crystal  space group  system  theory  remark  result
CsLiPdH₂  I4mm  -  PET-MAD-S 1.6 (machine-learned potential)  -  volume 19.8 Å³ per atom
TaPt₄  I4/m  -  SevenNet-l3i5 (machine-learned potential)  -  formation energy per atom -0.64 eV/atom
hcp elemental iron  P6₃/mmc  sheared by +2.25% between the [0001] and [1-100] axes  r2SCAN  without LO-TO splitting  highest phonon wavenumber at q = 0 (without LO–TO splitting) 339 cm^-1
Sc₂AsTe  P6₃/mmc  -  HSE06  -  volume 22.6 Å³ per atom